{"formula": "the reaction SiH2Cl2* → SiH2Cl* + Cl* on Si-terminated NbSi2(10-12) precovered with 3.9 N(CH3)2 per nm²", "case": "1.53 nm² cell", "xc": "rev-vdW-DF2", "remark": "the barrier may be far too high, as the path may not begin at the reactant's lowest pose; the layer rearranges into a higher form than its reference, and a lower one may exist; getting through the layer probably has a higher barrier; the saddle is mainly another motion than the bond's breaking; further bonds break past the saddle", "Cl-Si bond length in the transition state (breaking bond) [Å]": 2.23, "modulus of the imaginary harmonic frequency of the transition structure on a rigid slab [cm-1]": 444, "total net Bader charge of the adsorbed species in the TS geometry [e]": -1.14, "zero-point energy correction to the forward activation energy [eV]": -0.13}